Simulation summary

We ran r²SCAN+rVV10 on orthorhombic indium bismuthide (space group Immm, #71) and found that its mean Bader basin volume (In) is 25.5 Å³ and its mean Bader basin volume (Bi) is 33.1 Å³.
We ran DFT-r2SCAN on NASICON-type CuTi₂(PO₄)₃ and found that its field gradient Vzz (Cu) is 3.47 ×10²¹ V/m², its field gradient's asymmetry (Cu) is 0.00, its quadrupole coupling size (Cu) is 18.5 MHz, its highest NQR line (Cu) is 9.24 MHz, its field gradient Vzz (Ti) is 0.102 ×10²¹ V/m² and its field gradient's asymmetry (Ti) is 0.00.
When cubic VFeRhGa (space group F4̄3m, #216) is calculated with DFT-r2SCAN, the elastic constant (C11) is 253 GPa, the elastic constant (C12) is 168 GPa and the elastic constant (C44) is 114 GPa.
We ran DFT-r2SCAN on triclinic CsRe(H₃PO₄)(HPO₄)₂ (space group P1̄, #2) and found that its quadrupole coupling size (Re) is 1240 MHz and its highest NQR line (Re) is 371 MHz.
When monoclinic RhAu₂Zn₈ (space group C2/m, #12) is calculated with DFT-r2SCAN, the nearest neighbours (Zn–Zn) is 2.54 Å, the nearest neighbours (Rh–Zn) is 2.55 Å and the nearest neighbours (Au–Zn) is 2.66 Å.
We ran DFT-HSE06 on orthorhombic Ca₂FeN₂ (space group Pnma, #62) and found that its calculated band gap is 1.65 eV.
When Na2TmYTe4 (space group P2/m) is calculated with r²SCAN+rVV10 shifted to the HSE06 gap, the refractive index at long wavelengths is 2.60, the electronic permittivity is 6.77, the refractive index at 589 nm is 2.91, the birefringence at long wavelengths is 0.166, the birefringence at 589 nm is 0.297 and the onset of direct absorption at 1 per μm is 2.90 eV.
We ran r²SCAN+U+rVV10 on monoclinic C₂H₇Cl₂MnNO₂ (space group C2/c, #15) and found that its field gradient Vzz (N) is 0.86 ×10²¹ V/m², its field gradient's asymmetry (N) is 0.88, its quadrupole coupling size (N) is 0.424 MHz, its highest NQR line (N) is 0.411 MHz, its field gradient Vzz (Mn) is -3.97 ×10²¹ V/m² and its field gradient's asymmetry (Mn) is 0.84.